Calculated properties

At the r2SCAN with independent particles and G0W0's gap, at 285 nm level, CsTaMoO6 in Ima2 shows a double refraction at 285 nm (if that is longer than the direct-gap wavelength) of 0.388 and an index of refraction at λ = 285 nm (if hν is below the direct bandgap) of 2.81.

According to G0W0 from r2SCAN (with r2SCAN's spin-orbit coupling added), KNa5Te3 (potassium sodium telluride) in I-4m2 has a calculated smallest direct gap from G0W0 with spin-orbit coupling of 3.70 eV and a calculated energy of the minimum direct gap above Eg in G₀W₀ with SO coupling of 0.00 eV.

According to r2SCAN+rVV10, Y2Al2I (yttrium aluminum iodide) in P6_3/mmc has a density of 4.63 g cm⁻³, an energy above the convex hull of competing phases of 46 meV atom⁻¹, an atomization energy per atom of 4.30 eV atom⁻¹ and a total DOS at the Fermi energy of 0.34 per eV per atom.

According to hybrid DFT (HSE06), K2ClF6H in P4/mbm has a formation energy of -1.77 eV atom⁻¹.

According to DFT (PBEsol), rhombohedral BTO has a formation energy of -3.22 eV atom⁻¹. In the lab, BaTiO3 (P4mm) shows a formation enthalpy of -394.8 kcal/mol.

At the DD-RSH-CAM with spin-orbit coupling level, Na2ZnSiS4 in I-4 shows a calculated difference between the lowest direct and fundamental band gaps (E_dir − Eg) in DD-RSH-CAM of 0.00 eV.

At the DFT (r2SCAN) level, PdV2O6 in P2/m shows a magnetic moment per atom of 0.00 μ_B/atom.

At the hybrid DFT (HSE06) level, Ba2B3S6Br in R-3c shows a magnetic moment per atom of 0.00 μ_B/atom.

At the DFT (PBE) level, Pd6BTe2 in P-62m shows a density of 10.21 g cm⁻³, an energy above the convex hull of competing phases of 91 meV atom⁻¹, an atomization energy per atom of 3.91 eV atom⁻¹ and a total DOS at the Fermi energy of 0.34 per eV per atom.

According to DFT (r2SCAN), Rh4Si3P in R3 has a formation energy of -0.65 eV atom⁻¹.

At the DFT (r2SCAN) level, Na3AlP2 in Ibam shows a calculated Eg^dir of 2.17 eV.

At the DFT (r2SCAN) level, Ti5ZnSb3 (titanium zinc antimonide) in P6_3/mcm shows a magnetic moment per atom of 0.00 μ_B/atom.

According to DFT (r2SCAN), Al2SnTe4 (aluminum tin telluride) in C2 has a formation energy of -0.42 eV atom⁻¹.

At the Boltzmann equation in PET-MAD, on a structure that the potential relaxed and DFT didn't level, KNbO2 (potassium niobium oxide) in P6_3/mmc (temperature: 300) shows a mean phonon thermal conductivity κph at 300 K from the Peierls-Boltzmann equation with a learned interatomic potential of 28.77 W/(m K), a lattice contribution to the thermal conductivity at 300 K, maximum over all directions (Boltzmann transport, machine-learnt potential) of 38.45 W/(m K), a min. principal κL (300 K, BTE, MLIP) of 9.42 W/(m K), a κph anisotropy ratio (max/min, 300 K, MLFF + BTE) of 4.08, an isotropic average of κl at 300 K in the absence of isotopic disorder (MLFF-based Boltzmann transport calculation) of 29.48 W/(m K) and a mode-averaged relative phonon linewidth ⟨Γ/ω⟩ (MLFF + BTE, 300 K) of 0.5 %.

According to r2SCAN, harmonic, LiYbSb in Pnma has a mean force constant of Sb (r2SCAN) of 87 N/m.

According to PET-OMAD, TaSbAs in C2/m has an isochoric thermal pressure coefficient γV (ML potential, 300 K) of 2.69 MPa/K.

At the r2SCAN+rVV10 level, HgUO4 (mercury uranium oxide) in Cmmm shows a formation energy of -2.31 eV atom⁻¹.

According to DFT (r2SCAN), CsLi5Sb2 (cesium lithium antimonide) in R-3m has a formation energy of -0.68 eV atom⁻¹.

According to hybrid DFT (HSE06), Bi2HgSe2Cl4 in Pnnm has a calculated band gap of 2.93 eV.

According to DFT (r2SCAN), intermetallic Ti3MoRe in R3m has a magnetic moment per atom of 0.10 μ_B/atom.

At the DFT (r2SCAN) level, CsTlN2O6 in R3m (gap: HSE06, wavelength: 589, thickness: 500) shows a calculated EP at the smallest direct gap of 0.00 eV.

According to DFT (r2SCAN), Zn3O4H2 in P-3m1 has a density of 4.73 g cm⁻³, an energy above the convex hull of competing phases of 215 meV atom⁻¹ and an atomization energy per atom of 3.50 eV atom⁻¹.

At the DFT (PBEsol) level, AgBCl4 in I-4 shows a calculated band gap of 3.80 eV.

At the DFT (r2SCAN) level, Pb2GaNbO6 (lead gallium niobium oxide) in Cmc2_1 shows a mean atomic volume of 12.8 Å³/atom.